Relaxed structures from a DFT study of N on O's site near the interface of amorphous Al2O3 on amorphous InGa3Zn2O8

They can include metastable forms and reference structures, such as a clean host or a free molecule. Learned potentials proposed many of the starting structures, and made any amorphous part.

A periodic cell (Al104Ga60In20NO315Zn40, net moment 1 μB), relaxed in HSE06:
540
Lattice="11 11 0 -11 11 0 0 0 25.3497" pbc="T T T"
Ga -2.635 3.932 0.22
O -3.138 9.357 0.224
O 7.861 9.363 0.219
Ga -2.63 14.938 0.219
O 0.276 9.895 0.271
O 0.271 20.899 0.272
In 2.527 3.897 0.399
In 2.526 14.894 0.396
O -5.392 7.187 0.708
O 5.611 7.192 0.705
Zn -3.468 11.301 0.696
Zn 7.522 11.304 0.695
Zn -7.418 11.684 0.668
Zn 3.588 11.686 0.672
Ga -1.421 9.079 0.924
Ga -5.46 16.24 0.944
Ga 5.536 16.236 0.945
Ga -1.423 20.084 0.923
Ga 3.436 7.331 0.982
Ga 3.429 18.328 0.981
O -2.061 5.487 1.147
O 3.683 5.464 1.117
O -2.06 16.493 1.146
O 3.68 16.462 1.116
In -0.031 6.186 1.236
O 1.509 7.71 1.176
O -5.217 14.186 1.195
O 5.78 14.184 1.194
In -0.03 17.189 1.233
O 1.504 18.715 1.174
O -2.021 2.857 1.597
O -2.021 13.861 1.597
O 0.334 0.992 1.731
Zn -0.071 2.88 1.655
O -7.728 10.128 1.744
O 3.276 10.127 1.746
O 0.336 11.992 1.727
O -8.037 13.306 1.67
O 2.964 13.308 1.673
Zn -0.071 13.88 1.653
Zn -9.569 9.692 1.883
Zn 1.435 9.691 1.883
O -2.024 10.537 2.139
O 8.971 10.54 2.141
O -4.72 11.355 2.191
O 6.274 11.356 2.193
O 0.732 4.484 2.344
O -1.129 7.795 2.328
O 0.728 15.485 2.345
O -1.131 18.8 2.324
Ga -4.956 13.099 2.611
Ga 6.041 13.101 2.614
O -7.078 7.819 2.745
O 3.925 7.82 2.747
O -5.019 5.514 2.781
Zn -2.702 6.413 2.771
O -5.017 16.518 2.781
Zn -2.702 17.419 2.769
O -3.76 8.001 3.098
O 7.24 8.007 3.102
Ga -0.715 11.385 3.125
Ga 10.28 11.387 3.128
Zn -2.318 3.674 3.275
Ga -5.395 7.292 3.308
Ga 5.606 7.295 3.314
Zn -2.322 14.681 3.273
Ga -7.159 9.887 3.453
Ga 3.842 9.89 3.457
In -3.718 10.007 3.468
In 7.28 10.013 3.473
Ga -8.178 13.026 3.454
Ga 2.82 13.028 3.457
O 0.371 9.842 3.587
O 0.367 20.844 3.587
O 0.946 6.737 3.894
O 7.278 13.448 3.936
O -6.35 13.547 3.854
O -3.722 13.45 3.935
O 4.649 13.548 3.858
Zn -6.231 15.583 3.902
Zn 4.767 15.583 3.906
O 0.942 17.738 3.892
Ga -0.294 8.085 3.961
Ga -0.297 19.087 3.959
Ga 1.256 4.828 4.078
O -8.137 11.366 4.139
O 2.86 11.367 4.139
Ga 1.253 15.828 4.078
O -1 1.834 4.283
O -2.313 5.239 4.307
Zn 2.801 7.143 4.292
O -0.995 12.828 4.281
O -2.316 16.244 4.306
Zn 2.798 18.141 4.289
O -5.589 9.756 4.382
O 5.411 9.761 4.388
O 1.756 2.963 4.573
O 1.754 13.964 4.577
O 3.098 5.215 4.663
O 3.095 16.216 4.662
O -8.053 8.923 5.008
O 2.947 8.926 5.01
O -2.389 10.671 4.95
O 8.611 10.675 4.955
O -5.875 7.218 5.136
O 5.122 7.222 5.14
Zn -9.411 10.344 5.112
Zn 1.59 10.346 5.117
Ga -2.697 12.517 5.202
Ga 8.299 12.52 5.211
O -0.972 8.026 5.636
Ga -5.525 13.461 5.559
Ga 5.469 13.461 5.564
O -5.103 15.266 5.617
O 5.901 15.264 5.62
O -0.975 19.029 5.634
O 0.52 4.702 5.821
O 0.516 15.704 5.82
Zn -0.304 2.912 5.865
Zn -0.302 13.91 5.864
Ga -6.399 8.846 5.955
Ga 4.601 8.853 5.961
O -4.362 12.164 6.112
O 6.633 12.163 6.113
In -3.196 4.976 6.211
In -3.202 15.978 6.209
Zn 4.796 5.867 6.411
Zn 4.803 16.864 6.411
O -2.25 2.853 6.502
In 2.435 3.865 6.514
O -2.25 13.856 6.487
In 2.429 14.87 6.521
Zn -0.255 6.341 6.59
Zn -0.261 17.342 6.586
In -1.887 9.576 6.704
In 9.107 9.579 6.708
O 0.583 10.301 6.707
O -6.956 13.448 6.736
O 4.039 13.451 6.74
O 0.576 21.302 6.699
O -6.467 10.436 6.976
O 4.528 10.443 6.984
O -3.906 9.179 7.234
O 7.085 9.184 7.232
O 0.958 2.479 7.45
Ga -4.7 10.818 7.365
Ga 6.297 10.824 7.374
O -1.816 5.723 7.469
O 1.317 7.072 7.492
O 0.952 13.483 7.454
O -1.823 16.728 7.467
O 1.317 18.067 7.486
O 3.618 5.092 7.733
O -4.695 6.016 7.652
O 3.623 16.093 7.731
O -4.702 17.023 7.65
O -6.781 8.044 7.767
O 4.211 8.049 7.773
Ga 0.856 8.764 7.797
Zn -9.504 11.605 7.77
Zn 1.487 11.612 7.782
Ga 0.85 19.76 7.782
O -2.127 11.264 8.079
O 8.86 11.263 8.098
Ga -6.559 12.923 8.445
Ga 4.437 12.927 8.45
O -0.89 8.863 8.485
In -2.961 13.209 8.467
In 8.042 13.217 8.493
O -0.892 19.85 8.471
Zn 2.867 6.7 8.707
Ga -7.138 9.781 8.652
Ga 3.856 9.786 8.659
O -4.879 12.159 8.692
O 6.119 12.17 8.697
Zn 2.877 17.709 8.691
In -4.824 7.826 8.774
In 6.166 7.831 8.772
O -8.96 9.525 8.905
O 2.039 9.525 8.93
O -7.848 11.733 8.877
O 3.146 11.741 8.889
Ga -5.562 15.836 8.934
Ga 5.446 15.836 8.942
O -3.888 14.985 9.022
O -3.878 3.994 9.054
Ga 0.371 2.746 9.219
Zn -2.218 5.132 9.241
Ga 0.367 13.752 9.23
Zn -2.227 16.119 9.232
O -1.348 3.223 9.543
O -1.362 14.215 9.518
O -5.529 9.694 9.624
O 5.468 9.705 9.628
O -6.517 14.301 9.649
O 0.26 0.881 9.703
O 0.263 11.881 9.704
O 4.489 14.304 9.655
Ga -1.396 10.94 9.784
Ga 9.595 10.955 9.804
O 1.62 14.967 9.829
O 1.6 3.958 9.857
Ga -1.502 7.913 9.928
Ga -1.514 18.923 9.92
O -6.142 6.3 9.963
O 4.856 6.297 9.964
O -3.22 7.314 9.97
O -3.233 18.335 9.971
O -0.934 6.241 10.375
Zn -9.068 11.046 10.359
Zn 1.938 11.065 10.38
O -0.952 17.245 10.361
O 2.109 6.908 10.647
Zn -4.706 11.237 10.557
Zn 6.293 11.249 10.563
O -2.779 12.001 10.559
O 8.218 12.025 10.573
O 2.113 17.931 10.637
Ga 3.08 3.347 10.83
Ga 3.082 14.358 10.833
O -1.205 9.48 10.995
O -1.202 20.484 10.991
In 0.737 16.433 11.15
In 0.726 5.4 11.209
O -8.025 9.795 11.344
O 2.973 9.808 11.364
O -8.555 12.747 11.513
O 2.452 12.767 11.542
In -1.837 2.606 11.689
Zn -3.163 6.314 11.746
In -1.867 13.592 11.665
Zn -3.171 17.325 11.73
Ga 4.432 6.362 11.765
Ga 4.439 17.37 11.764
Ga 2.199 8.279 11.907
O -0.017 14.551 11.947
Ga 2.197 19.284 11.924
O 3.565 4.66 12.045
O 3.565 15.671 12.049
O -0.013 3.55 12.076
O -2.801 4.456 12.145
O -5.682 12.01 12.061
O 5.335 12.019 12.078
O -2.86 15.443 12.095
O -4.923 6.916 12.413
O 6.07 6.907 12.421
Zn -7.322 11.146 12.531
Zn 3.708 11.134 12.556
O -0.696 1.067 12.82
Ga 1.08 1.54 12.8
Ga -1.141 9.091 12.846
O -0.672 12.117 12.842
Ga 1.116 12.542 12.849
Ga -1.141 20.105 12.85
O -2.504 18.857 12.949
O 3.498 7.466 12.987
O -2.499 7.843 12.965
O 0.634 8.325 13.002
O 3.5 18.463 12.989
O 0.628 19.317 13.013
O 0.674 5.648 13.309
O 0.61 16.65 13.277
Ga -4.813 12.832 13.413
Ga 6.206 12.859 13.421
Ga -4.255 8.242 13.548
Ga 6.744 8.239 13.548
O -9.022 11.059 13.518
O 2.007 11.076 13.551
O -2.972 13.062 13.576
O 8.048 13.105 13.621
O -5.02 14.645 13.694
O 6.013 14.667 13.691
Al 0.091 15.04 13.659
Al -3.157 4.092 13.836
Al 0.156 4.063 13.842
Zn 4.107 4.133 13.782
O -4.422 10.037 13.792
O 6.565 10.03 13.798
Al -3.231 15.105 13.794
Zn 4.14 15.145 13.781
O 1.384 2.8 14.045
O 1.33 13.87 14.074
Al 0.728 7.065 14.289
Al 0.699 18.044 14.296
O -1.275 10.026 14.425
O 9.728 10.025 14.438
O -1.452 4.024 14.601
Ga -1.551 11.939 14.574
Ga 9.459 11.945 14.58
N -1.498 14.945 14.6
O -3.477 5.609 14.799
Al -7.245 7.495 14.831
Al 3.764 7.504 14.824
O -3.482 16.64 14.773
O 4.225 5.71 15.025
O 4.236 16.711 15.033
O -5.199 7.615 15.101
O 5.784 7.622 15.105
O -7.601 9.299 15.092
O 3.401 9.301 15.109
O -5.462 12.356 15.13
O 5.54 12.359 15.126
Al -8.96 10.476 15.151
Al 2.047 10.482 15.185
O 2.118 6.816 15.286
O -0.648 7.289 15.331
Al -4.495 10.841 15.328
Al 6.497 10.841 15.33
O 2.107 17.777 15.265
O -0.672 18.276 15.349
O 3.332 3.437 15.525
O 3.342 14.433 15.509
Al -5.091 5.794 15.633
Al -5.099 16.802 15.628
Al -2.206 6.498 15.744
Al 1.516 2.517 15.822
Al -2.251 17.523 15.791
O -0.422 1.911 15.876
O 0.86 4.298 15.89
Al 2.561 5.137 15.87
Al -1.019 9.002 15.929
O -2.905 11.376 15.92
O 8.09 11.379 15.913
O -0.441 12.903 15.877
Al 1.489 13.533 15.856
Al 2.601 16.13 15.904
Al -1.016 20.004 15.944
O -8.661 11.959 16.049
O 0.715 20.656 16.04
O -2.693 8.225 16.1
O 0.7 9.668 16.05
O 2.324 11.979 16.057
O -2.708 19.255 16.108
Al -6.16 13.704 16.174
Al 4.838 13.699 16.175
O 0.934 15.285 16.158
Al -1.127 3.569 16.384
Al -1.157 14.535 16.44
O -5.218 9.803 16.523
O 5.769 9.812 16.536
O -5.128 15.139 16.48
O 5.874 15.127 16.487
Al -4.366 8.216 16.746
Al -6.884 9.364 16.729
Al 6.62 8.229 16.756
Al 4.107 9.354 16.754
O -1.942 5.186 16.938
O -1.962 16.174 16.939
O -2.823 2.875 16.966
O 4.119 7.644 17.033
O -6.886 7.655 17.007
O -2.855 13.855 17.024
O -4.241 6.377 17.178
O -4.222 17.388 17.162
Al -3.607 4.422 17.366
Al -3.619 15.411 17.382
Al -2.945 12.19 17.501
Al 8.059 12.213 17.48
O 2.66 5.305 17.614
O -8.036 10.202 17.638
O 2.938 10.206 17.63
O 2.739 16.324 17.643
O 4.403 12.946 17.668
O -6.59 12.952 17.669
O 1.644 2.574 17.771
Al 1.191 9.626 17.786
O 1.631 13.527 17.827
Al 1.214 20.627 17.771
Al -8.219 12.031 17.913
Al 2.771 12.033 17.928
O -0.717 9.115 18.129
O -0.712 20.125 18.107
O -0.573 3.48 18.197
Al 2.941 6.976 18.155
O 1.488 7.961 18.238
O -0.608 14.46 18.231
Al 1.267 15.356 18.214
Al 2.966 17.995 18.164
O 1.499 18.965 18.235
Al 1.28 4.342 18.339
O -4.374 11.599 18.344
O 6.637 11.618 18.339
Al 0.03 1.812 18.528
O -4.068 8.534 18.474
O 6.923 8.534 18.483
O -1.537 11.812 18.497
O 9.469 11.824 18.474
O 0.216 5.739 18.596
O -10.001 11.221 18.578
O 0.978 11.2 18.619
Al 0.026 12.809 18.582
O 0.208 16.744 18.565
Al -3.657 6.834 18.938
Al -3.655 17.835 18.943
Al -1.44 5.069 18.955
Al -0.156 7.442 18.962
Al -1.433 16.069 18.96
Al -0.148 18.442 18.95
O -3.396 4.786 19.085
O -1.911 6.869 19.087
O -3.408 15.803 19.094
O -1.91 17.875 19.078
Al -5.764 12.549 19.218
Al 5.236 12.552 19.214
Al 9.563 10.26 19.338
Al -4.526 10.055 19.404
Al 6.471 10.063 19.406
Al -1.437 10.249 19.358
O 4.804 9.364 19.639
O -6.184 9.359 19.653
O -7.5 11.933 19.666
O 3.503 11.931 19.669
O 3.552 6.8 19.78
O 3.561 17.825 19.795
O 1.95 15.269 20.035
O 1.976 4.253 20.069
O -4.944 6.442 20.096
O 6.049 6.446 20.097
O -4.942 13.915 20.133
O 6.059 13.912 20.132
O 0.577 1.905 20.242
O -2.936 10.077 20.23
O 8.071 10.091 20.218
O 0.559 12.888 20.291
Al 1.073 11.144 20.501
Al -9.914 11.159 20.471
Al -4.766 15.705 20.53
Al 6.232 15.701 20.525
Al -6 7.837 20.643
Al 4.996 7.842 20.626
O -8.806 9.747 20.588
O 2.193 9.74 20.602
O -5.182 11.468 20.634
O 5.819 11.465 20.628
O -1.125 4.705 20.679
O 0.28 7.496 20.68
Al -7.13 10.467 20.678
Al 3.866 10.47 20.677
O -1.127 15.714 20.681
O 0.285 18.498 20.67
Al 3.033 5.498 20.822
O -0.471 10.319 20.795
Al 3.022 16.492 20.793
O -0.459 21.334 20.767
Al 1.399 3.039 21.243
Al 1.402 14.063 21.221
O 4.458 4.599 21.391
O 4.449 15.596 21.376
Al 0.135 5.829 21.534
Al 1.818 8.148 21.536
Al -4.333 12.826 21.483
Al 6.666 12.823 21.481
Al 0.144 16.83 21.53
Al 1.825 19.151 21.527
O -4.654 8.6 21.6
O 6.344 8.62 21.574
O 1.892 6.25 21.928
O -7.316 8.227 21.887
O 3.685 8.204 21.88
Al -3.295 9.576 21.893
Al 7.708 9.587 21.881
O 1.901 17.257 21.918
O -3.731 4.88 22.032
O -2.66 13.352 21.98
O 8.34 13.353 21.975
O -3.727 15.883 22.034
Al -2.044 4.22 22.145
Al -2.04 15.225 22.146
O 2.765 13.451 22.241
O -9.9 11.409 22.266
O 1.1 11.379 22.295
O -8.227 13.451 22.252
O 0.505 3.986 22.393
O 0.514 15.001 22.389
O -6.995 10.941 22.48
O 4.004 10.94 22.479
Al -0.285 10.169 22.605
Al 4.215 14.385 22.646
Al -0.278 21.183 22.582
O -1.815 9.055 22.728
Al -6.778 14.385 22.657
O -1.809 20.065 22.709
O -1.129 6.033 22.769
O 7.201 11.106 22.846
O -5.289 13.453 22.846
O 5.706 13.452 22.84
O -1.121 17.043 22.765
O -3.8 11.1 22.854
O 0.899 8.812 23.04
Al -8.431 11.825 23.038
Al 2.569 11.83 23.041
O 0.905 19.832 23.031
Al -4.351 5.772 23.439
O -5.917 6.406 23.419
O 5.089 6.407 23.424
Al -4.345 16.775 23.441
Al -1.672 7.471 23.549
Al -6.709 7.924 23.482
Al 4.293 7.922 23.48
Al -5.533 10.813 23.515
Al 5.468 10.817 23.51
Al -2.475 12.361 23.463
Al 8.528 12.366 23.462
Al -1.667 18.482 23.538
O -1.678 3.775 23.94
O -0.975 11.477 23.877
O 10.031 11.482 23.864
O -1.674 14.784 23.939
O -3.344 7.111 24.032
O -3.34 18.121 24.022
Al 0.086 3.972 24.064
O -5.537 9.153 24.139
O 5.467 9.153 24.128
Al 0.091 14.977 24.059
O -6.891 14.483 24.415
O 4.105 14.48 24.407
O 2.965 8.03 24.636
O 2.96 19.029 24.636
O -8.852 11.556 24.689
O 2.156 11.566 24.696
O -4.309 4.588 24.825
Al 1.128 8.386 24.781
Al -5.234 13.59 24.767
Al 5.763 13.593 24.761
O -4.303 15.594 24.829
Al 1.125 19.395 24.774
O -5.828 11.863 24.901
O 5.176 11.862 24.9
O -3.417 12.91 24.866
O 7.582 12.91 24.864
O 0.967 5.152 25.012
O -0.662 7.702 24.991
Al 6.652 8.195 25.048
O 0.969 16.154 25.013
O -0.661 18.71 24.983
O 0.561 2.598 25.065
Al -4.35 8.191 25.053
O 0.562 13.601 25.062
Al 0.438 0.755 25.215
Al 0.441 11.756 25.214
